Computed values

bare Ge(100) p(2×2) surface with tilted dimers, B atom (in BCl2; bonded to 2 Cl, and to Ge of the surface) of reacted BCl3 (split into BCl2 (on Ge) and Cl (on Ge)), adsorbate coverage of 0.78 per nm² by PBEsol ΔSCF on r2SCAN+rVV10 geometries (remark: its lab check passed, but had no case like this; other products may be lower; less sure, as electrons probably drifted into a level that the hole pulls down) => B 1s binding energy (referenced to the vacuum level of the adsorbate-free surface, calibrated to one measured line) 196.04 eV